Calculated properties

Formula	System	Functional	Remark	Result
an O vacancy near the interface of Al2O3 on GaN(0001)	2.7 Å into the amorphous Al2O3 from interface 1, the Ga face, (0001), of GaN against Al2O3, at a site bonded to 3 Al	r2SCAN meta-GGA	one site in one model; one charge is only metastable; a nearby site is lower; a lower state of another sort isn't counted; the carrier is trapped on other atoms nearby; not converged with the cell's size; the same calculation in HSE06 missed its lab check	defect transition level (+1/0) above EV of GaN 2.42 eV
V_N near the SiO2/GaN interface on the polar faces of GaN	5.9-Å depth in GaN relative to interface 2, (000-1) (N-polar) GaN face adjoining SiO2, bonded to 4 Ga atoms	r2SCAN meta-GGA	one site in one model; one charge is only metastable; not converged with the cell's size; an unsure charge correction; the same calculation in HSE06 missed its lab check	defect transition level (+3/+2) above EV of GaN -0.01 eV; defect transition level (+3/+1) above EV of GaN -0.06 eV